First-principles data

Formula, Symmetry, Functional, Calculated SOC-corrected band gap [eV]
Na2Mn2PaTe6, C2/m, r2SCAN+rVV10, 0.00
monoclinic HfTaN, "C2/m, No. 12", r²SCAN, 0.00
trigonal SrAgAu2Ga2, "P-3m1, No. 164", r²SCAN, 0.00
monoclinic SrAgPb2Cl8, "P2/m, No. 10", r2SCAN+rVV10, 0.00
Nb2WS6, C2/m, HSE06, 0.00
orthorhombic CoUSe3, "Pnma, No. 62", r²SCAN, 0.00
Pd4Au3Zn, I4/mmm, r²SCAN, 0.00
orthorhombic YNiSn3, "Pbcm, No. 57", r²SCAN, 0.00
orthorhombic Ca2AuN, "Cmcm, No. 63", HSE06, 0.00
orthorhombic Ta2CoIr5, "Amm2, No. 38", r²SCAN, 0.00
hexagonal Zr5Pb3S, "P63/mcm, No. 193", r²SCAN, 0.00
cubic LuRhPo, "F-43m, No. 216", HSE06, 0.00
monoclinic Sr3Pt3Ga, "C2/m, No. 12", r²SCAN, 0.00
monoclinic RhSnS3, "P21/m, No. 11", r2SCAN+rVV10, 0.00
orthorhombic Y3ScSn2C, "Immm, No. 71", HSE06, 0.00
Ir5Zn2AlB2, P4/mbm, r²SCAN, 0.00